Compound & Space group & Functional & Formation energy [eV/atom] \\
\hline
Ca1 Ni4 O2 S6 & R-3m & PBEsol & -0.6 \\
In5PAs4 & R3m & r2SCAN & -0.4 \\
Fe3 Si2 Ti1 & P-3m1 & SCAN+rVV10 & -0.6 \\
Ru1 Se1 Te1 & Pmn2_1 & PBEsol & -0.4 \\
T′-La2CuO4 & I4/mmm & RPA@r2SCAN & -2.8 \\
TiTa2Si2C5 & P3m1 & HSE06 & -0.1 \\
Mn7 Pd1 & Fm-3m & PBEsol & 0.1 \\
Ir1 Ti1 & Pnma & HSE06 & -0.9 \\